DFT results

compound	case	method	remark	lowest-formation-energy charge state with the Fermi level at the valence band edge of amorphous Si3N4 [e]	stable charge state with the Fermi level at the conduction band minimum of a-Si3N4 [e]
N vacancy with added O near the SiO2–Si3N4 interface	0.7 Å into the amorphous Si3N4 from interface 1	HSE06	one site in one model; shallow levels aren't counted	1	-1